clean ruthenium (0001) surface, reaction [C6H17N2Si]* + Hf(NEtMe)4 → NEtMe* + [C6H17N2Si]Hf(NEtMe)3* (Hf(NEtMe)4 = tetrakis(ethylmethylamido)hafnium) at a full inhibitor layer of bis(dimethylamino)dimethylsilane (bound by SiMe2(NMe2)2 → SiC6H17N2* + ½ H2; 1.9 per nm²), cell footprint 1.57 nm², gas pressure set to 10 Pa
functional: transition-state theory on r2SCAN+rVV10
remark: not checked against measurements; from a constrained structure, not a true saddle; with estimated vibrations
log10 of the frequency factor for reaction of the adsorbed molecule in s⁻¹ at 250 °C: 9.7
log10 of the rate constant from the adsorbed state in s⁻¹ at 250 °C: -19.5

free-standing α-Al2O3(11-20) slab (corundum, R-3c) with 2 cation layers, pristine surface, indexed using lattice parameters 4.8, 4.8 and 13.0 Å
functional: PBEsol on r2SCAN+rVV10 geometries
remark: not checked against measurements; it may have no barrier to the lower form; only metastable
surface energy (mean of both faces): 2.05 J/m2
energy relative to the bulk α (corundum, R-3c) phase: 1139.2 meV per cation
absolute vacuum-level difference between the two surfaces: 0.00 eV

4H-carborundum (space group No. 186), N_i-C_i, 4H polytype, charge -1, C1 symmetry, local vibrational mode: the 2nd highest of 7, shared by the defect's N and C
functional: DFT (r2SCAN)
mode kinetic energy fraction on the defect C: 0.40
mode kinetic energy fraction on the defect N: 0.25
fraction of the mode's kinetic energy on a C atom 1.45 Å from the defect's N atom: 0.15
fraction of the mode's kinetic energy on one C atom 1.51 Å from the defect C atom: 0.13
fraction of the mode's kinetic energy on a Si atom 1.71 Å from the defect's N atom: 0.03
fraction of the mode's kinetic energy on a Si atom 1.65 Å from the defect's N atom: 0.02

amorphous SiO2 with 4.1 OH/nm², reaction O-[C4H12NSi]* + MoOF4 → O-MoOF3* + [C4H12NSi]F at a full inhibitor layer of bis(dimethylamino)dimethylsilane (bound by SiMe2(NMe2)2 + H* → SiC4H12N* + C2H7N; 2.1 per nm²), cell footprint 1.45 nm², gas pressure set to 10 Pa
functional: transition-state theory on HSE06-D3(BJ)//r2SCAN+rVV10
remark: not checked against measurements; one patch of a glass that a learned potential made; the slab has a lower form; with estimated vibrations
log10 of the site-normalised net rate (s⁻¹) at 250 °C, parallel reactions not considered: -12.6
log10 of the site-normalised net rate (s⁻¹) at 400 °C, parallel reactions not considered: -10.0
log10 of the site-normalised net rate (s⁻¹) at 550 °C, parallel reactions not considered: -8.3

amorphous InGaZnO4, In atom (bonded to 5 O and 1 H; to 5 O without the defect; 2.08 Å from the defect) at interstitial H (charge -1; as H on metal; nearest metals In at 2.1 Å, In at 2.1 Å, Zn at 2.7 Å, Ga at 2.7 Å and In at 2.7 Å)
functional: LAK on r2SCAN geometries
remark: such values missed their lab check, which had only other elements; a learned potential made the glass; usually not the lowest form at this charge; the sign means little, as η is near 1
nuclear quadrupole interaction constant C_Q(¹¹⁵In): -186 MHz

Mo (space group Im-3m), step along [1-11] on the (110) surface, unreconstructed, one layer high, from the vicinal (6 5 -1) surface with terraces 14.1 Å wide, for the Mo atom with 8 neighbours within 3.25 Å
functional: DFT (PBEsol)
outward relaxation perpendicular to the vicinal surface relative to the bulk-terminated position: -0.19 Å
average bond length change relative to bulk: -2.9 %
occupied d-band center relative to the Fermi level: -2.22 eV

phosphosilicate glass with one P to eight Si (modelled as Si32P4O74), reaction P-O + H2O → P-OH + H-O of one molecule with one P-O bond, mean over 3 typical bonds
functional: r2SCAN on r2SCAN+rVV10 geometries
remark: barely checked against measurements; the glass is a bond-switching model; probably about 0.2 eV too low, to judge by coupled cluster on molecules; the H passes by way of another atom; at some sites a higher saddle may lie on the way
barrier height ΔE‡ relative to the infinitely separated molecule and glass: 1.62 eV

B2* → 2 B* on Al/Rh-terminated RhAl(110)
functional: harmonic transition-state theory on RPBE//rev-vdW-DF2
remark: the barrier may be too low, as DFT didn't follow the whole path
log10(kf/s⁻¹) at 200 °C: 4.4
log10(kf/s⁻¹) at 300 °C: 5.9
log10(kf/s⁻¹) at 400 °C: 7.0
log10 of the reverse rate constant in s⁻¹ at 300 °C, per site at unit coverages: 1.1

amorphous Si3N4, surface groups: 4.3 NH2/nm² + 4.3 NH/nm², MoO2Cl2 adsorbed on a full inhibitor layer of benzenethiol (bound by PhSH + NH2* → C6H5S* + NH3; 3.4 per nm²), 1.16 nm² of surface per supercell
functional: ωB97M-V//r2SCAN+rVV10
remark: not checked against measurements; one patch of a glass that a learned potential made; the slab has a lower form
non-dissociative adsorption energy (negative if bound): -0.66 eV

m-hafnium dioxide, V_O-F_O, charge 0, spin 1/2, on the O site with 4 Hf at a mean 2.20 Å and the O site with 3 Hf at a mean 2.08 Å, about C1 symmetry, nucleus: Hf with 5 O at 2.09 to 2.22 Å and 1 F at 2.21 Å, with the most spin
functional: PBEsol on HSE06 geometries
remark: hardly checked against measurements for such a metal; the orbital term is left out, and may be large; the isotropic part lacks core polarization
A_iso(¹⁷⁷Hf): -5.71 MHz
axial part (A∥ − A_iso)/2 of the ¹⁷⁷Hf hyperfine tensor: 7.62 MHz

the reaction AlH(iPr-amd)* → AlH* + iPr-amd* on Cu(111), iPr-amd: N,N'-diisopropylacetamidinate
functional: harmonic transition-state theory on optB88-vdW//rev-vdW-DF2
remark: the same calculation in rev-vdW-DF2 missed its lab check on barriers; DFT didn't follow the whole path
log10(kf/s⁻¹) at 200 °C: -4.6
log10(kf/s⁻¹) at 300 °C: -1.7
log10(kf/s⁻¹) at 400 °C: 0.3
log10 of the reverse rate constant in s⁻¹ at 300 °C, per site at unit coverages: 11.5

gas-phase reaction ZrMe4 + NH3 → ZrMe3(NH2) + CH4
functional: PBE0-D3(BJ)
size of the imaginary frequency along the reaction coordinate at the transition state: 1347 1/cm
TS N-H bond distance (cleaving bond): 1.306 Å
TS Zr-C bond distance (cleaving bond): 2.494 Å
length of the incipient C-H bond at the first-order saddle point: 1.423 Å
length of the incipient Zr-N bond at the first-order saddle point: 2.218 Å

wurtzite GaN (space group P63mc), P on N's site, charge +1, spin 1/2, about C1 symmetry, nucleus: Ga with 3 N at 1.92 to 1.93 Å and 1 P at 2.23 Å, 2.23 Å from the atom with the most spin
functional: PBEsol on HSE06 geometries
remark: the isotropic part lacks core polarization
A_iso(⁶⁹Ga): -28.6 MHz
Ga-69 dipolar hyperfine constant A_dip (A∥ = A_iso + 2A_dip): 1.52 MHz

bare W(110), Cl atom (bonded to Mo, and to 2 W of the surface) of intact adsorbed MoO2Cl2, coverage 0.88 per nm²
functional: PBEsol ΔSCF on r2SCAN+rVV10 geometries
remark: its lab check passed, but had no case like this; partly dissociated, with a bond stretched by over 18%; at best metastable, as a reacted form is lower
binding energy Eb of the chlorine 2p3/2 level with respect to the Fermi energy after calibration to one experimental line: 199.13 eV

gas-phase dissociation ZrCpMe3 → ZrCpMe2 + CH3
functional: r2SCAN-D4//ωB97X-D3(BJ)
remark: not checked against measurements
bond dissociation energy at 0 K: 2.88 eV

unsupported (101) nanosheet comprising 8 cationic layers of orthorhombic Pca21-ZrO2, [001] polar axis, fluorine replacing oxygen 2 for 1, 1 O replaced per 37 Å² on each face, face polarity from the unrelaxed cut
functional: r2SCAN+rVV10
remark: not checked against measurements; the film left that phase as it relaxed, and what it became depends on the search
average bond length in cation layer 7 from the positive polar surface: 2.135 Å
average bond length in cation layer 8 from the positive polar surface: 2.087 Å

Si(001)-(2×1)-H surface, reaction Si3H8(g) + H* → SiH3* + Si2H6(g) (exchange with a surface group; the molecule's Si atom gives one of its own H atoms to the leaving group, and takes the surface's) at a surface Si atom, slab model with a 2.36 nm² lateral cell
functional: ωB97M-V//r2SCAN+rVV10
remark: not checked against measurements
E_ads before reaction (negative = bound): -0.61 eV
energy of reaction between isolated reactants and isolated products: -0.27 eV
reaction energy from separated reactants to adsorbed products, before desorption: -0.64 eV
E_des of the gaseous product: 0.37 eV

dicobalt hexacarbonyl tert-butylacetylene adsorbed on a free sheet of graphene, molecularly adsorbed at 0.77 per nm²
functional: r2SCAN+rVV10
surface deformation energy: 0.01 eV
adsorbate deformation energy: 0.01 eV
interaction energy between the deformed adsorbate and the deformed surface: -0.75 eV
E_ads,nl (nonlocal dispersion part of the adsorption energy): -0.59 eV

Al(NMe2)3 adsorbed on bare RuAl(110), molecularly adsorbed at 1.00 per nm²
functional: vdW-DF2
length of the shortest adsorbate-to-surface Al-Ru bond: 2.75 Å

wurtzite aluminium nitride, V_N-V_Al, charge +3, spin 3/2, about Cs symmetry, nucleus: Al with 4 N at 1.87 to 1.88 Å, 1.88 Å from the atom with the most spin
functional: hybrid DFT (HSE06)
remark: a state with opposed spins is lower; the ground state is unsure; the isotropic part lacks core polarization
aluminum-27 A-tensor principal value closest to zero: -9.56 MHz
principal ²⁷Al hyperfine coupling of second-largest magnitude: -10.8 MHz
principal ²⁷Al hyperfine coupling of largest magnitude: -10.9 MHz

the reaction SiCl2I2* → SiCl2I* + I* on Si-terminated C49-TiSi2(021) (axes a < c < b)
functional: optB88-vdW//rev-vdW-DF2
remark: not checked against measurements; the surface itself rearranges; a bond is so stretched that an adsorbate may be little more than its pieces
surface reaction energy ΔE, each adsorbate in its own cell: -1.39 eV

the reaction SiH(CH3)3* → Si(CH3)3* + H* on Ir(111) precovered with 11.6 F per nm², 1.03 nm² cell
functional: rev-vdW-DF2
remark: this method missed its lab check on clean surfaces' barriers; an adsorbed state may be short-lived
energy barrier for the surface reaction from the adsorbed initial state: 0.13 eV

RhH(CO)2 + H → Rh(CO)2 + H2 reaction with all species adsorbed on Rh(111)
functional: harmonic transition-state theory on r2SCAN+rVV10//rev-vdW-DF2
remark: the same calculation in rev-vdW-DF2 missed its lab check on barriers; the barrier may be too low, as DFT didn't follow the whole path; the slab's lower magnetic state isn't used
log10(kf/s⁻¹) at 200 °C, per site at unit coverages: 1.0
log10(kf/s⁻¹) at 300 °C, per site at unit coverages: 3.6
log10(kf/s⁻¹) at 400 °C, per site at unit coverages: 5.5
log10 of the reverse rate constant in s⁻¹ at 300 °C, per site at unit coverages: 6.8

adsorbate-free (111) surface of CoSi2 with Si/Co/Si as its top three atomic layers, B atom (in B2H5; bonded to 3 H and B, and to Si and Co of the surface) of reacted B2H6 (split into B2H5 (on Co and Si) and H (on Co)), θ = 0.91 nm⁻²
functional: RPBE ΔSCF on r2SCAN+rVV10 geometries
remark: not checked against measurements; other products may be lower
EB(B 1s) + Φ(adsorbate-free surface) − EB(B 1s, B bonded to 4 H and B in B2H6 gas): -2.05 eV